Simulation summary

1. KCu$_4$S$_4$ (Cmmm): r²SCAN+rVV10 ρ 3.82 g/cm^3, decomposition energy ΔE$_d$ (compound minus competing phases) 74 meV atom⁻¹, atomization energy per atom 3.75 eV per atom, total DOS at the Fermi energy 0.71 per eV per atom
2. LiOH (R3m): r²SCAN+D4 ρ 1.76 g/cm^3, decomposition energy ΔE$_d$ (compound minus competing phases) 56 meV atom⁻¹; vs expt.: LiOH (P4/nmm): density 1.46 g/cm³ (293 K)
3. AlHF2 (Ima2): PBE ρ 2.44 g/cm^3, decomposition energy ΔE$_d$ (compound minus competing phases) 31 meV atom⁻¹, atomization energy per atom 4.33 eV per atom
4. LiBaCa$_9$Al (I$\bar{4}$m2): r2SCAN ρ 1.86 g/cm^3, atomization energy per atom 2.19 eV per atom, total DOS at the Fermi energy 1.04 per eV per atom